Computed values

Crystal & Space group & Functional & Elastic shear modulus [GPa] & Elastic modulus [GPa] \\
\hline
VMo$_{9}$As$_{8}$ & P4/m & PBEsol & 90 & 228 \\
K$_{3}$Co$_{5}$O$_{10}$ & C222$_{1}$ & r²SCAN+U+rVV10 & 46 & 122 \\
Ra$_{5}$N$_{3}$ & C2/m & r²SCAN+rVV10 & 12 & 30 \\
MgBe$_{4}$Se$_{2}$S$_{3}$ & C2 & r²SCAN+rVV10 & 48 & 120 \\